Simulation summary

Calculations on the La(Hf)–H(i) pair in ordered Hf0.5Zr0.5O2 (space group Pc) (polar orthorhombic phase, Hf and Zr in alternate (001) planes, charge -2, atom: Hf with 7 O at 2.10 to 2.30 Å and 1 H at 2.15 Å, 2.2 Å from the defect) with DFT (r2SCAN) yield a Hf Bader charge q (ground state) of 2.61 e and a change in Hf Bader charge relative to the perfect crystal of -0.05 e.

Calculations on a surface Hf atom (bonded to 3 O and 2 F, and to F of the adsorbate; 1.2 Å below the adsorbate-free surface's top heavy atom) beside reacted NF3 (split into NO (with O from the slab, with no bond to the surface) and 3 × F (on Hf)) on fluorinated monoclinic HfO2(001), with 7.6 bridging F per nm² (coverage 0.95 per nm²) with r2SCAN on r2SCAN+rVV10 geometries (remark: one of several forms of this termination; the surface is metastable, as it has a lower form; other products may be lower) yield a ground-state q_Bader(Hf) of 2.71 e and a QTAIM charge of Hf in the presence of the core hole, including the hole's charge of 2.89 e.

With r2SCAN on r2SCAN+rVV10 geometries, we obtain for a Hf atom (bonded to 4 Br, and to 2 O of the surface) of intact adsorbed HfBr4 on a-SiO2 terminated by OSi(CH3)3 (2.1 nm⁻²) and OH (2.1 nm⁻²) (coverage 0.69 per nm²) (remark: one small patch, and a learned potential made the glass; the surface is metastable, as it has a lower form) a ground-state q_Bader(Hf) of 2.32 e, a QTAIM charge of Hf in the presence of the core hole, including the hole's charge of 2.24 e and an adsorbate Bader electron gain in the core-hole state (overstates charge transfer) of 0.17.

With DFT (r2SCAN), we obtain for a Hf atom (bonded to 6 O at 1.91 to 2.25 Å and 1 Cl at 2.42 Å; bonded to the added Cl; 3.0 Å into the orthorhombic Hf0.5Zr0.5O2 from the electrode's outer plane that the polarization points towards) at Cl on O's site (1.5 Å into the orthorhombic Hf0.5Zr0.5O2 from the electrode's outer plane that the polarization points towards) in a stack of TiN(111)/o-Hf0.5Zr0.5O2/TiN(111) capacitor with 5.6 excess O atoms/nm² (remark: one small model of the interface; the oxide has a head-to-head domain wall) a q_Bader(Hf) in the ground state of 2.62 e and a screening charge (electrons gained) on the core-hole atom in bands within roughly 1 eV of EF of 0.84.